Calculated properties

Crystal & Symmetry & System & Theory & Result \\
\hline
monoclinic Cu2HgGeS2Te2 & No. 5 & (010) biaxial strain, ε = -2% & HISS & calculated energy band gap 1.14 eV \\
CuFe & Cmmm & - & DFT-PBEsol & crystallographic density D_x 8.815 g/cm3; avg. NN distance r_NN 2.488 Å; a-axis lattice constant 3.632 Å; b 10.40 Å; lattice parameter c 3.573 Å; ⟨d⟩ from the Cu site to its 12 NNs 2.516 Å \\